DFT results

Calculations on H on O's site in HfZrO4 (P-1) (an ordered alloy, on the 2i site with 1 Hf + 2 Zr + 1 O neighbours at a mean 2.20 Å) with DD-RSH-CAM (remark: the carriers may be the host's own; a charge may not be stable; this method missed its lab check on levels) yield a zero-phonon line energy E_ZPL for capture of a hole by the defect with charge 0 of 5.82 eV, a relaxation energy for hole capture in charge state 0 of 0.88 eV, an average phonon energy for hole capture in charge state 0 of 80 meV, a lower limit of the Huang-Rhys parameter for hole capture at q = 0 of 10.9, a crossing-point barrier for nonradiative multiphonon hole capture by the center in charge state 0 of 6.97 eV and a peak emission energy Eem for hole capture at charge 0 (if radiative) of 4.94 eV.
With r²SCAN+rVV10 with HSE06 band edges, we obtain for the point defect Cr_W in tungstenite (tungsten disulphide) (P63/mmc, hexagonal) (remark: this method missed its lab check on levels) a zero-phonon line energy E_ZPL for capture of a hole by the defect with charge -1 of 1.15 eV.
With HSE06, we obtain for the point defect Mn_i in β-trisilicon tetranitride (P63/m, hexagonal) (remark: a lower state may be missing; this method missed its lab check on levels) a zero-phonon line for electron capture in charge state +2 of 2.97 eV, a structural relaxation energy after a defect of charge +2 captures an electron of 0.56 eV, a mean phonon energy ħω for electron capture at q = +2 of 90 meV, a HR factor S, lower limit (e⁻ capture, charge state +2) of 6.3, a classical electron capture barrier ΔEb (initial charge +2) of 2.57 eV and a photoluminescence peak energy for radiative recombination of a conduction-band electron with the defect in charge state +2 of 2.40 eV.
Calculations on the point defect Mo_i in monoclinic zirconium oxide with DD-RSH-CAM (remark: a lower state may be missing; this method missed its lab check on levels) yield a zero-phonon line energy E_ZPL for capture of a hole by the defect with charge +2 of 3.49 eV, a relaxation energy for hole capture in charge state +2 of 1.47 eV, an average phonon energy for hole capture in charge state +2 of 49 meV, a crossing-point barrier for nonradiative multiphonon hole capture by the center in charge state +2 of 0.70 eV, a peak emission energy Eem for hole capture at charge +2 (if radiative) of 2.02 eV and a FWHM at 300 K of the luminescence from hole capture by a centre of charge +2 of 0.73 eV.